Within r²SCAN, CdNbCu4 in F-43m is found to have a calculated band gap of 0.00 eV.
Within BEEF-vdW, Ga2Au2ScCa in P-3m1 is found to have a density of states within about 0.2 eV of the Fermi level of 0.437 states/eV per atom.